DFT results

bixbyite In₂O₃, titanium–nitrogen defect pair (TiIn–NO), q = 0, 6-fold coordinated In site, host In–O bond lengths 2.13–2.23 Å | r2SCAN meta-GGA (remark: such values missed their lab check, which had only other elements) | initial-state In 3d binding-energy shift from the perfect crystal (one atom 2.6 Å from the defect's centre): -0.09 eV | initial-state In 3d binding-energy shift from the perfect crystal (mean over 2 atoms 2.9 Å from the defect's centre): -0.10 eV | initial-state In 3d binding-energy shift from the perfect crystal (one atom 3.6 Å from the defect's centre): 0.05 eV | initial-state In 3d binding-energy shift from the perfect crystal (one atom 3.9 Å from the defect's centre): 0.10 eV